Simulation summary

Task: estimate the HSE06 hybrid DFT result for tetragonal Mg2AsCl (P4/mmm).
Answer: energy of formation -1.02 eV per atom